| formula | system | method | smallest bonded Al–Al distance [angstrom] | upper end of the Al–Al bond-length range [angstrom] | Al(surface)-O(adsorbate) bond distance [angstrom] |
|---|---|---|---|---|---|
| bare Al(111) | surface Al atom (bonded to 9 Al, and to O of the adsorbate; 0.3 Å above the adsorbate-free surface's top heavy atom) beside intact adsorbed MeOH, coverage 0.91 per nm² | r²SCAN+rVV10 | 2.81 | 3.00 | 2.05 |